Computed values

amorphous InGaZnO4 of low density (5.53 g/cm³), O atom (bonded to 3 In; to 4 In without the defect; 3.29 Å from the defect) at an O vacancy holding two H (charge 0; as two H on metals; the missing O was bonded to 2 In and 2 Zn; nearest metals In at 2.0 Å, Zn at 2.2 Å, In at 2.3 Å, Zn at 2.5 Å and Zn at 3.5 Å) | LAK on r²SCAN geometries (remark: such values missed their lab check; a learned potential made the glass) | quadrupole coupling C_Q of ¹⁷O 3.97 MHz